First-principles data

r2SCAN meta-GGA predicts that CsAu3S2 [P-3m1] has a formation energy of -0.57 eV/atom.
PET-MAD, by classical dynamics gives Ni2Si [Pnma] (temperature: 1200) a mean linear thermal expansion from 300 K to 1200 K in dynamics under a universal potential of 16.7 10⁻⁶/K.
r2SCAN meta-GGA predicts that CuPr4S3 [I4/mmm, #139] (remark: another defect is cheaper) has an energy of the cheapest swap of two unlike atoms of 6.69 eV.
r2SCAN+rVV10, against HSE06's band edges predicts that interstitial P in Bi4GeSe7 [P-3m1] has a defect's donor level, below the conduction-band bottom of 0.14 eV, a defect's acceptor level, above the valence-band top of 0.71 eV and a defect's deepest level, from the nearer band edge of 0.14 eV.
r2SCAN meta-GGA gives GaCuSr2O3S [P4/nmm, #129] a density of 5.50 g/cm³, an energy above competing phases of 13 meV/atom and a cohesive energy of 4.92 eV/atom.
r2SCAN meta-GGA predicts that Zn2Sr2As3 [C2/m, #12] (remark: another defect is cheaper) has an energy of the cheapest swap of two unlike atoms of 2.49 eV.
r2SCAN meta-GGA gives the Cl interstitial in Pd5Ge2 [C2/c, #15] a binding energy of one added Cl atom of -1.06 eV, a volume that one added Cl atom takes up of 25.0 Å³ and a change of the cell's net moment with one Cl atom added of 0.00 μB.
r2SCAN+rVV10 gives Ga2SrTe2Se2 [Cccm, #66] a theoretical band gap of 1.24 eV.
r2SCANh gives NaGd2CuS4 [Cmcm] a band gap by r2SCANh of 1.79 eV and an excess of the least direct gap over the band gap by r2SCANh of 0.07 eV.
r2SCAN+rVV10 predicts that SmGaSb2 [C2221] (remark: 4f moments left out) has a net magnetic moment of 0.00 μB/atom.
G0W0 with spin-orbit coupling gives CdSiP2 [I-42d, #122] a theoretical band gap of 2.12 eV. In experiments on it, the band gap is 2.2 eV.
r2SCAN meta-GGA gives an Al2Pd3Hf3(11-20) slab [P63/mcm, #193] a surface energy of 1.98 J/m2.
r2SCAN meta-GGA predicts that a PtSiSb(001) slab [Pbca, #61] has a surface energy of 0.99 J/m2.
r2SCANh gives Cd2Ge2Sb3P [C2, #5] a volume of 28.8 Å³/atom.
r2SCAN+rVV10 predicts that an OsTaB(301) slab [Pmma, #51] has a surface energy of 3.56 J/m2.
r2SCAN meta-GGA predicts that Y31NbAg32 [Im-3m] has a formation energy of -0.29 eV/atom.